Computed values

r2SCAN predicts that tetragonal AsMgNa (P4/nmm) has a hole mass (in the ab plane) of 0.49 m_e and a hole mass (along c) of 2.7 m_e.
r2SCAN gives TlGaCr2O8 (P-3m1) a hole mass (in the ab plane) of 1.8 m_e and a hole mass (along c) of 23 m_e.
r2SCAN predicts that orthorhombic BaLiLuS3 (Cmcm) has a hole mass (along c) of 0.44 m_e, a hole mass (along a) of 1.2 m_e and a hole mass (along b) of 1.6 m_e.
r2SCAN predicts that monoclinic Na5O4Rh (C2/m) has a hole mass (along b) of 8.6 m_e, a hole mass (at 3° from c) of 15 m_e and a hole mass (at 3° from the normal to the bc plane) of 32 m_e.
r2SCAN+rVV10 gives CsTc3Se4Br2 (P21/c) a hole mass (at 6° from the normal to the bc plane) of 0.80 m_e and a hole mass (at 6° from c) of 2.5 m_e.
r2SCAN gives K2CdSn (Cmcm) a hole mass (along a) of 0.46 m_e, a hole mass (along c) of 0.80 m_e and a hole mass (along b) of 2.2 m_e.
r2SCAN+U predicts that rhombohedral CoMn4O8 (R-3m) has a hole mass (in the ab plane) of 2.5 m_e and a hole mass (along c) of 1.2 m_e.
r2SCAN gives monoclinic P7Pb (P21/c) a hole mass (along b) of 0.24 m_e, a hole mass (at 14° from a) of 0.74 m_e and a hole mass (at 14° from the normal to the ab plane) of 2.7 m_e.
r2SCAN gives BiMnPa2O8 (I-4) a hole mass (in the ab plane) of 1.2 m_e and a hole mass (along c) of 3.8 m_e.
r2SCAN+rVV10 gives monoclinic Ag2F8NaSn (P2/m) a hole mass (along b) of 16 m_e.
r2SCAN predicts that K2ZnSb(SH)S3 (P-1) has a hole mass (at 8° from [011]) of 1.5 m_e, a hole mass (at 6° from the normal to the bc plane) of 3.5 m_e and a hole mass (at 18° from [01−1]) of 10 m_e.
r2SCAN+rVV10 predicts that Y6IrBr10 (P-1) has a hole mass (at 4° from c) of 0.62 m_e, a hole mass (at 15° from [1−10]) of 3.0 m_e and a hole mass (at 23° from the normal to the bc plane) of 5.8 m_e.